Calculated properties

At the SevenNet-l3i5 (machine-learned potential) level, half-Heusler MnPtSn (F-43m, cubic) shows a bulk modulus of 105 GPa.
According to DFT-PBEsol, Y3ScRh4Te4 (P-43m) has a bulk modulus of 113 GPa.
According to DFT-PBEsol, La2Ni3Si2 (C2/m, monoclinic) has a bulk modulus of 106 GPa.
According to DFT-PBEsol, Ba3Sr4 (I4/mmm) has a bulk modulus of 11 GPa.
At the MACE-MPA-0 (machine-learned potential) level, CrWCN (P3m1) shows a bulk modulus of 284 GPa.
According to DFT-PBEsol, K2MgGeS4 (C2, monoclinic) has a bulk modulus of 27 GPa.
At the PET-OMAD-S (machine-learned potential) level, Na3LiH4Se4 (P2, monoclinic) shows a bulk modulus of 13 GPa.
At the MACE-MPA-0 (machine-learned potential) level, Na5Cl4Br (C2/m, monoclinic) shows a bulk modulus of 21 GPa.
At the DFT-PBEsol level, Li4CuNBr2 (Immm) shows a bulk modulus of 37 GPa.
At the MACE-MPA-0 (machine-learned potential) level, MgRuNiGa (F-43m, cubic) shows a bulk modulus of 135 GPa.
At the DFT-PBEsol level, LaSnO (P4/nmm, tetragonal) shows a bulk modulus of 67 GPa.
According to PET-OMat-S (machine-learned potential), Zr4TiC5 (I4/mmm, tetragonal) has a bulk modulus of 216 GPa.
According to DFT-PBEsol, MgSc3Pd2 (P4/mmm, tetragonal) has a bulk modulus of 80 GPa.
According to SevenNet-l3i5 (machine-learned potential), VMn2Zn (P4/mmm, tetragonal) (remark: doubtful: it relaxed to a cell whose proportions differ from the given one's by over 8%) has a bulk modulus of 131 GPa.
According to MACE-MPA-0 (machine-learned potential), ZnAlNO (Pca2_1, orthorhombic) has a bulk modulus of 155 GPa.
At the PET-OMat-S (machine-learned potential) level, Ca2Pd3Al4Ge (P-4m2, tetragonal) shows a bulk modulus of 77 GPa.
According to DFT-PBEsol, Cd5Se4Te (I-4) has a bulk modulus of 50 GPa.
According to DFT-PBEsol, YLu3Si4 (Cm, monoclinic) has a bulk modulus of 101 GPa.
According to hybrid DFT (HSE06), LiLuSe2 (R-3m, rhombohedral) has a bulk modulus of 45 GPa.
At the PET-OMat-S (machine-learned potential) level, MoNb2W5 (Cmcm, orthorhombic) shows a bulk modulus of 258 GPa.
According to MACE-MPA-0 (machine-learned potential), YScTaNbO8 (P2, monoclinic) has a bulk modulus of 137 GPa.
According to PET-OMat-S (machine-learned potential), Mg2Zr2Zn (I4/mmm, tetragonal) has a bulk modulus of 64 GPa.
According to PET-OMat-S (machine-learned potential), HfCo2P2 (P-3m1, trigonal) has a bulk modulus of 177 GPa.
According to EAM (force field), NiPtAg4Cu10 (Pm, monoclinic) has a bulk modulus of 121 GPa.